Calculated properties

[PBEsol ΔSCF on r²SCAN+rVV10 geometries] non-crystalline SiO₂ carrying 4.1 Si-CH₃ terminations per nm² of surface, C atom (in a molecule with no bond to the surface; bonded to 3 H and O; one of 3 alike) of intact adsorbed SiPh(OMe)3, at a coverage of 0.69/nm² (remark: its lab check passed, but had no case like this; one small patch, and a learned potential made the glass): C 1s binding energy (referenced to the vacuum level of the adsorbate-free surface, calibrated to one measured line) = 291.39 eV